DFT results

Ti_3 cluster on α-cristobalite SiO<sub>2</sub>(101) with 4.9 single silanols per nm²; r²SCAN+rVV10 (remark: this method missed its lab check; reactions weren't searched for, so a lower one may exist); energy of a surface-bond-breaking form relative to the ground-state intact form: -5.13 eV